lanthanum aluminum oxide (LaAlO₃) (Cmcm, no. 63), T = 300 K
functional: DFT-r2SCAN
median mean free path of heat carriers: 43 nm
κ-weighted median phonon speed: 3.1 km s⁻¹
median relaxation time τ of the heat carriers: 11 ps

germanium (Ge) (P4₃2₁2, no. 96), T = 300 K
functional: DFT-r2SCAN
median mean free path of heat carriers: 380 nm
κ-weighted median phonon speed: 2.7 km s⁻¹
median relaxation time τ of the heat carriers: 110 ps

cesium yttrium selenide CsYSe₄ (P4/nbm, no. 125), T = 300 K
functional: r2SCAN+rVV10
median mean free path of heat carriers: 23 nm
κ-weighted median phonon speed: 2.0 km s⁻¹
median relaxation time τ of the heat carriers: 11 ps

sodium calcium ruthenium oxide NaCa₃RuO₆ (R-3c, no. 167), T = 600 K
functional: DFT-r2SCAN
median mean free path of heat carriers: 9.5 nm
κ-weighted median phonon speed: 3.5 km s⁻¹
median relaxation time τ of the heat carriers: 2.1 ps

ordered Hf₀.₅Zr₀.₅RhSb (R3m, no. 160), T = 300 K
functional: DFT-r2SCAN
median mean free path of heat carriers: 51 nm
κ-weighted median phonon speed: 2.5 km s⁻¹
median relaxation time τ of the heat carriers: 19 ps

ZnBe2S3 (Fdd2), at 300 K
functional: DFT-r2SCAN
median mean free path of heat carriers: 350 nm
κ-weighted median phonon speed: 3.7 km s⁻¹
median relaxation time τ of the heat carriers: 66 ps

magnesium zinc fluoride MgZn₂F₆ (P-31m, no. 162), T = 600 K
functional: DFT-r2SCAN
median mean free path of heat carriers: 8.3 nm
κ-weighted median phonon speed: 2.7 km s⁻¹
median relaxation time τ of the heat carriers: 2.4 ps

CaAl2Se4 (Cccm), at 300 K
functional: r2SCAN+rVV10
median mean free path of heat carriers: 15 nm
κ-weighted median phonon speed: 2.3 km s⁻¹
median relaxation time τ of the heat carriers: 6.5 ps

barium rhodium ruthenium oxide BaRhRuO₆ (P312, no. 149), T = 300 K
functional: DFT-r2SCAN
median mean free path of heat carriers: 14 nm
κ-weighted median phonon speed: 2.6 km s⁻¹
median relaxation time τ of the heat carriers: 7.0 ps

barium nickel niobate (Ba₃NiNb₂O₉) (P-3m1, no. 164), T = 600 K
functional: r2SCAN+U
median mean free path of heat carriers: 14 nm
κ-weighted median phonon speed: 2.9 km s⁻¹
median relaxation time τ of the heat carriers: 4.7 ps

CaMn(BO₃)₂ (R-3, no. 148), T = 300 K
functional: r2SCAN+U
median mean free path of heat carriers: 45 nm
κ-weighted median phonon speed: 4.3 km s⁻¹
median relaxation time τ of the heat carriers: 8.2 ps

monoclinic La₂ZnMnO₆, T = 600 K
functional: r2SCAN+U
median mean free path of heat carriers: 11 nm
κ-weighted median phonon speed: 2.8 km s⁻¹
median relaxation time τ of the heat carriers: 3.7 ps